DFT results

| Formula | Space group | Case | Functional | Remark | Local spin population from Voronoi analysis [electrons] |
|---|---|---|---|---|---|
| monoclinic hafnium oxide | P2$_{1}$/c | silicon-lithium pair (Si$_{\mathrm{Hf}}$–Li$_{\mathrm{i}}$), charge 0, spin 1/2, about C1 symmetry, nucleus: Si with 3 O at 1.64 to 1.67 Å and 1 Li at 2.36 Å, part of the defect and with the most spin | r2SCAN on HSE06 geometries | this charge is never the stable one | 0.534 |
| 4H-silicon carbide | - | gallium-fluorine pair (Ga$_{\mathrm{Si}}$–F$_{\mathrm{i}}$), 4H polytype, charge -1, spin 1/2, on the hexagonal site of Si, about C1 symmetry, nucleus: C with 4 Si at 1.88 to 1.89 Å, 2.81 Å from the atom with the most spin | r2SCAN on HSE06 geometries | this charge is never the stable one | 0.054 |